First-principles data

[DFT (r2SCAN)] TaNbN2 [Amm2]: average DOS within approximately ±0.4 eV of the Fermi level = 0.158 states/eV per atom
[DFT-PBE] CuAgSr4O8 [C2/m], ε_biax = -4.5% in the (001) plane (remark: doubtful): average DOS within approximately ±0.4 eV of the Fermi level = 0.305 states/eV per atom
[DFT-PBEsol] Mo2WN3 [P-6m2]: average DOS within approximately ±0.4 eV of the Fermi level = 0.451 states/eV per atom
[DFT-PBE] elemental antimony [Cmce], pressurized to 2 GPa: average DOS within approximately ±0.4 eV of the Fermi level = 0.337 states/eV per atom
[DFT-PBE] Sn6Fe3Mo3Zr [Cmm2]: average DOS within approximately ±0.4 eV of the Fermi level = 0.669 states/eV per atom, spin polarization ratio near the Fermi energy = -22.84 %, highest spin magnetic moment among all atomic sites = 2.474 μB
[DFT-PBE] Si3NbSe8 [Pm-3m], at 4.5 GPa: average DOS within approximately ±0.4 eV of the Fermi level = 0.548 states/eV per atom
[DFT-PBE] V3ZrSi8 [C222], with the lattice vectors of ZrTi3Si8: average DOS within approximately ±0.4 eV of the Fermi level = 0.458 states/eV per atom
[DFT (r2SCAN)] AlMo4C3 [P6_3/mmc], under uniaxial strain of -3% in the [11-20] direction: average DOS within approximately ±0.4 eV of the Fermi level = 0.638 states/eV per atom, axial stress under uniaxial loading (tensile positive) = -4.938 GPa